Task: estimate the r2SCAN result for B20 PdAl.
Answer: crystal density 7.70 g/cm3, formation energy with respect to competing phases -92 meV atom⁻¹, E_coh 4.77 eV atom⁻¹ and density of states at the Fermi level 0.25 per eV per atom
Experimentally, PdAl (rhombohedral, R-3) has a density of 7.75 g/cm³ (298 K, X-ray density, X-ray diffraction).